First-principles data

Hf on Si's site near the interface of orthorhombic Hf0.5Zr0.5O2(100) on amorphous SiO2, 2.1 Å into the amorphous SiO2 from interface 2, at a site bonded to 4 O | HSE06 (remark: one site in one model; this method missed its lab check) | one third of the trace of the 17O hyperfine tensor A, atom with the most spin, charge state +1: -44.0 MHz
diamond (carbon), aluminum–sulfur defect pair ($\mathrm{Al_{C}}$–$\mathrm{S_{C}}$), charge 0, spin 1/2, about Cs symmetry, nucleus: C with 4 C at 1.51 to 1.58 Å, 2.43 Å from the atom with the most spin, mean of 2 alike | r2SCAN on HSE06 geometries (remark: in a test radical the isotropic part was over 25% off the all-electron value) | isotropic ¹³C hyperfine coupling constant: 27.1 MHz | dipolar ¹³C hyperfine coupling constant T (A∥ = a$_{iso}$ + 2T): -0.83 MHz
CH$_{2}$CHCHCH$_{2}$-precovered Mo(110) (1.8 CH$_{2}$CHCHCH$_{2}$ per nm²) with adsorbed N$_{2}$, surface cell area 1.12 nm² | rev-vdW-DF2 (remark: this method missed its lab check on clean surfaces; the layer has a lower arrangement that the search missed) | chemisorption or physisorption energy (negative if bound): -1.58 eV | change in adsorption energy relative to the clean surface (positive = weaker binding): 0.03 eV
[Hf(HPO$_{4}$)$_{2}$(OH)(H$_{2}$O)$_{2}$]⁻ in aqueous solution, pentagonal bipyramidal, singlet, ligand bound by 4 phosphoryl O, protonated at phosphoryl O ×2; ligand, in any protonation state: phosphate | B3LYP-D4/C-PCM with 12 explicit outer waters | avg. d(Hf–O_phosphoryl): 2.198 Å | average Hf–O distance to the hydroxo ligands: 2.003 Å | average Hf–OH₂ bond length: 2.253 Å | no. of H-bonds donated to outer H₂O: 7 | number of hydrogen bonds accepted from outer-sphere water molecules: 11
aqueous conversion of [GeCl(OH)(H2O)2] (seesaw, singlet) to [GeCl(OH)] (bent, singlet), mass-balanced with liquid-phase water | LC-ωPBE-D3(BJ)/SMD//B3LYP-D4 with no outer waters (remark: not checked against measurements) | ΔG°(25 °C): -1.6 kJ/mol
bimolecular gas-phase exchange W(CH$_{3}$)$_{6}$ + Si$_{2}$H$_{6}$ → WH(CH$_{3}$)$_{5}$ + CH$_{3}$SiH$_{2}$SiH$_{3}$ | transition-state theory with Eckart tunneling on PBE0-D3(BJ)//ωB97X-D3(BJ) (remark: not checked against measurements) | log10 rate constant (cm3 molecule-1 s-1, 100 °C, high-P limit): -23.3 | log10 rate constant (cm3 molecule-1 s-1, 200 °C, high-P limit): -21.8 | log10 rate constant (cm3 molecule-1 s-1, 300 °C, high-P limit): -20.8 | log10 rate constant (cm3 molecule-1 s-1, 400 °C, high-P limit): -20.0
molybdenum phosphide (MoP) (P-6m2, No. 187), decohesion between adjacent (11-20) planes, WC-type, cleaved between atomic planes spaced 1.62 Å apart, both surfaces Mo/P-terminated | r2SCAN (remark: r2SCAN probably overstates the clean faces' magnetism) | decohesion stress at 1.4 Å opening without atomic relaxation: 18.3 GPa | decohesion stress at 1.9 Å opening without atomic relaxation: 8.91 GPa | decohesion stress at 2.6 Å opening without atomic relaxation: 3.56 GPa | decohesion stress at 3.6 Å opening without atomic relaxation: 0.92 GPa
tetragonal (P42/nmc) ZrO2 with Ca on 6.25% of the cation sites and Mo on 6.25% of the cation sites, stress-free, one quasi-random Zr28Ca2Mo2O64 cell | HSE06 on r2SCAN+rVV10 geometries (remark: the same calculation in r2SCAN+rVV10 missed its lab check) | energy difference from the polar Pca2_1 phase, E − E(Pca2_1): -23.3 meV per formula unit
elemental silver (Ag) (Fm-3m, No. 225), Cu substituting for Ag at an intrinsic stacking fault (ISF) on (111) | r2SCAN (VASP) (remark: not checked against measurements) | segregation energy at the site closest to the fault plane (negative = bound): 0.007 eV | E$_{seg}$ at the most stable site near the fault, negative for binding: 0.001 eV
polar orthorhombic (Pca21) Hf$_{0.5}$Zr$_{0.5}$O$_{2}$ with Al on 6.25% of the cation sites and P on 6.25% of the cation sites, 0 GPa, Hf$_{14}$Zr$_{14}$Al$_{2}$P$_{2}$O$_{64}$ quasirandom supercell, single configuration, single domain, 1-axis on the long axis, 3-axis on the polarization vector as defined from cubic fluorite | HSE06 (remark: not checked against measurements) | piezoelectric stress coefficient e$_{31}$: -2.58 C/m² | piezoelectric stress coefficient e$_{32}$: -1.53 C/m² | piezoelectric stress coefficient e$_{15}$: -0.51 C/m² | piezoelectric stress coefficient e$_{24}$: 0.51 C/m²
elementary step CH$_{3}$Br* → CH$_{3}$* + Br* on the Si-terminated (210) surface of HfSi (cell with b < c < a) | rev-vdW-DF2 | C-Br bond length in the transition state (breaking bond): 2.49 Å | magnitude of the imaginary frequency at the transition state in the rigid-slab approximation: 312 cm^-1 | net Bader charge of the adsorbate at the transition state: -0.40 e | ZPE correction to the forward barrier: -0.08 eV
gas-phase dissociative ionization e⁻ + YCl2(NEt2) → YCl(NEt2)⁺ (rearranged) + Cl + 2 e⁻ | r2SCAN-D4//ωB97X-D3(BJ) (remark: not checked against measurements) | reaction threshold energy from thermochemistry at 0 K: 10.81 eV
amorphous-phase InGaZnO$_{4}$, In atom (neighbours O at 2.08, 2.12, 2.15 and 2.16 Å; nearest metal Zn at 3.12 Å; 2.91 Å from the defect) with the most spin in its sphere at an O vacancy holding one H (charge 0; as H on metal; the missing O was bonded to 3 In; nearest metals In at 2.0 Å, In at 2.2 Å, In at 2.3 Å, Zn at 3.1 Å and In at 3.1 Å) | LAK on r2SCAN geometries (remark: a learned potential made the glass; the structure isn't a minimum in HSE06; it may ionize in a larger cell; this form is never the stable one in HSE06) | spin-up minus spin-down s-electron count in the atomic PAW sphere: 0.084 electrons | α minus β p-electron population in the atom's PAW sphere: 0.071 electrons | d-orbital spin population in the atom's PAW sphere: 0.006 electrons
iridium monosilicide (IrSi) (Pnma, No. 62), isostructural with MnP, axes chosen so that b < a < c, pulled parallel to [001], only the axial stress nonzero | r2SCAN | d(Ir–Si) of the most stretched bond at tensile strain ε = 0%: 2.455 Å | d(Ir–Si) of the most stretched bond at tensile strain ε = 1%: 2.467 Å | d(Ir–Si) of the most stretched bond at tensile strain ε = 2.5%: 2.486 Å | d(Ir–Si) of the most stretched bond at tensile strain ε = 5%: 2.521 Å | d(Ir–Si) of the most stretched bond at tensile strain ε = 7.5%: 2.566 Å | d(Ir–Si) of the most stretched bond at tensile strain ε = 10%: 2.613 Å
β-Si3N4(0001) with 6.0 OH and 6.0 NH per nm², reaction O-H* + AlMe3 → O-AlMe2* + CH4 (first ligand exchange), 1.50 nm² cell | r2SCAN+rVV10 (remark: charges from the smooth valence density) | net Bader charge of the reacting H at the TS: 0.56 e | net Bader charge of the reacting Al at the TS: 2.32 e | net Bader charge of the reacting C at the TS: -0.68 e
Cu(111)/w-ZnO(0001)/Cu(111) capacitor in short circuit, 8-cation-plane slab, fcc Cu epitaxially strained to the slab, atomically abrupt contacts, no domain walls | r2SCAN+rVV10 (remark: not checked against measurements) | lower principal misfit strain in the electrode fitted to the film (+ tensile, − compressive): -3.3 % | maximum in-plane principal strain applied to the electrode to match the film (positive for tension): -3.3 %
MgO (Fm-3m), Ga on Mg's site next to a vacancy of Mg, in its lowest form at each charge | HSEsol (remark: the supercell may bias an open shell's anisotropy; not checked against measurements) | lowest eigenvalue of the elastic dipole tensor in charge state 0 (positive for lattice expansion): -2.7 eV | intermediate eigenvalue of the elastic dipole tensor in charge state 0 (positive for lattice expansion): 0.6 eV | maximum eigenvalue of the elastic dipole tensor P$_{ij}$ for q = 0 (positive = expansive): 0.6 eV
polar orthorhombic (Pca21) Hf$_{0.5}$Zr$_{0.5}$O$_{2}$ with Ba on 3.12% of the cation sites and W on 3.12% of the cation sites, no applied stress, one quasirandom Hf$_{15}$Zr$_{15}$BaWO$_{64}$ supercell, lowest-energy route found for polarity inversion of 32 f.u., path unconstrained | r2SCAN (remark: not checked against measurements) | polarization switching barrier: 30.5 meV per formula unit
indium(III) nitride (InN), lithium dopant on an indium site, μ_Li = -0.84 eV and μ_In = 0 eV, referenced to the elements | r2SCAN with HSE06 band edges + a hydrogenic model with r2SCAN's band mass (remark: an unsure finite-size correction; not checked against measurements) | defect formation energy at the valence band maximum (q = +1): 2.71 eV | defect formation energy at the valence band maximum (q = 0): 3.39 eV
CH$_{2}$CH$_{2}$NH$_{2}$* → CHCH$_{2}$NH$_{2}$* + H* on Co/Si-terminated CoSi$_{2}$(110) | harmonic transition-state theory on rev-vdW-DF2 (remark: this method missed its lab check on barriers) | log10 of the forward rate coefficient in s⁻¹ at 200 °C: 5.2 | log10 of the forward rate coefficient in s⁻¹ at 300 °C: 6.6 | log10 of the forward rate coefficient in s⁻¹ at 400 °C: 7.6 | 300 °C reverse rate constant per site at unit coverages, log10(k/s⁻¹): 7.3
Mo$_{45}$Si$_{30}$N$_{25}$ in amorphous form, structure obtained by quenching the liquid | r2SCAN on PBEsol geometries (remark: a learned potential made the glass) | total DOS per atom at the Fermi energy: 0.44 states/(eV atom)
Rh(111) surface step HCHO(a) → HCO(a) + H(a) (1.9 MeCp/nm² preadsorbed), surface cell area 1.57 nm² | harmonic transition-state theory on RPBE//rev-vdW-DF2 | log10 of the forward rate coefficient in s⁻¹ at 200 °C: 12.2 | log10 of the forward rate coefficient in s⁻¹ at 300 °C: 12.4 | log10 of the forward rate coefficient in s⁻¹ at 400 °C: 12.5 | 300 °C reverse rate constant per site at unit coverages, log10(k/s⁻¹): 8.0
sapphire (aluminum oxide), platinum interstitial defect, charge -1, spin 1/2, about C1 symmetry, nucleus: O with 3 Al at 1.81 to 1.94 Å and 1 Pt at 2.23 Å, 2.23 Å from the atom with the most spin | DD-PBE0 on HSE06 geometries (remark: this charge is never the stable one) | isotropic hyperfine parameter a for ¹⁷O: -108 MHz | A$_{dip}$(¹⁷O) (A∥ = A$_{iso}$ + 2A_dip): -24.5 MHz | quadrupolar coupling constant χ of oxygen-17: 2.19 MHz | atomic spin population (Voronoi partitioning): 0.142 electrons
aqueous oxidation of the Si-Sb bond of SiH2(OH)-SbH2 (a cluster model of antimony-doped silicon) by peracetic acid, explicit solvation by 3 extra waters, 1 molar etchant, oxidation in more than one elementary step | PBE0-D3(BJ)/SMD//B3LYP-D4 (remark: this method missed its lab check; the change with temperature is unreliable) | decadic logarithm of the Eyring–Polanyi rate per bond in s⁻¹ at 80 °C with etchant at 1 mol dm⁻³: 0.4
amorphous ternary oxide containing gallium and zinc in a mole ratio of 1 to 2, O atom (neighbours Zn at 1.91 Å (which has 4 O), Zn at 1.96 Å (3 O), Zn at 2.00 Å (4 O), Zn at 2.14 Å (4 O); 2.91 Å from the defect) at an O vacancy (charge +2; the missing O was bonded to 3 Zn; nearest metals Zn at 1.8 Å, Zn at 1.9 Å, Ga at 3.0 Å, Ga at 3.1 Å and Ga at 3.2 Å) | LAK ΔSCF on r2SCAN geometries (remark: not checked against measurements; a learned potential made the glass; includes a lasting rearrangement of the glass; without the cell's charged background, about 0.2 eV higher per unit of positive charge) | oxygen 1s core-level binding energy minus its mean value in the film without defects: 0.09 eV
hydroxylated monoclinic ZrO$_{2}$ (-111) facet with 4.5 μ-OH groups per nm², surface O atom (bonded to Zr, and to Ti of the adsorbate; accepting an H bond from O; 0.4 Å above the adsorbate-free surface's top heavy atom) beside the adsorbed product of the step O-H* + Ti(NMe2)4 → O-Ti(NMe2)3* + HNMe2, adsorption density 0.75 nm⁻² | r2SCAN+rVV10 (remark: the product may have lower forms) | bond length d(O-Zr): 2.10 Å | interatomic distance of the O-Ti bond (substrate to adsorbate): 1.76 Å | H···A distance as acceptor A in O–H···A: 2.12 Å
niobium trialuminide (NbAl$_{3}$) (I4/mmm, No. 139), D0_22, uniaxial-stress compression along [100], lateral stresses relaxed to zero | RPBE (remark: not checked against measurements; in r2SCAN an instability sets in before the peak) | ideal compressive strength (first maximum of the true stress): 20.8 GPa | engineering compression strain ε$_{peak}$ corresponding to the peak stress: 12 %
BF3 adsorbed on hydroxylated bixbyite In2O3(111), with 3.4 bridging OH per nm², coverage 0.56 per nm², intact | ωB97M-V//r2SCAN+rVV10 (remark: not checked against measurements) | E$_{slab}$+ads − E$_{slab}$ − E$_{ads}$,free: -2.25 eV
an O vacancy near the interface of Hf0.5Zr0.5O2/SiO2 on Si(001), 1.3 Å into the amorphous SiO2 from interface 4, the lower (001) face of Si against SiO2, at a site bonded to 2 Si | HISS (remark: one site in one model; a metastable level in HSE06; the same calculation in HSE06 missed its lab check) | E$_{t}$ − E$_{v}$ (+2/+1), Si: 0.28 eV
aqueous reaction HOCl + H16Si10 (SMILES [SiH2]1[SiH]2[SiH2][SiH]3[SiH2][SiH]1[SiH2][SiH]([SiH2]2)[SiH2]3) → HCl + H16OSi10 (SMILES O1[SiH2][SiH]2[SiH2][SiH]3[SiH2][SiH]1[SiH2][SiH]([SiH2]2)[SiH2]3), 1 M in pure H2O, no dissociation, no explicit solvent waters | LC-ωPBE-D3(BJ)/SMD//B3LYP-D4 (remark: checked against only a few measurements) | reaction free energy at 25 °C: -371.4 kJ/mol
quicklime (CaO) (Fm-3m, No. 225), (211)-oriented surface, O atom 0.05 Å beneath the outermost atom of a slab with a stepped cut, thickness 15.6 Å, in-plane cell 6.78 Å × 8.30 Å | r2SCAN | Bader charge: -1.50 e | shortest oxygen-calcium distance: 2.13 Å
a free-standing (101) film of 6 cation layers cut from anatase (I41/amd) TiO2, 2×1 cell, bare, doped with 2 Dy for Ti and 1 O vacancy per 39 Å² cell, dopants in the middle layers | one-shot HSE06 on r2SCAN+rVV10 orbitals and geometries (remark: not checked against measurements; the k-mesh can miss a band edge; 4f levels left out) | ionization energy (IE) on the side with the higher vacuum energy: 8.40 eV | ionization energy (IE) on the side with the lower vacuum energy: 8.21 eV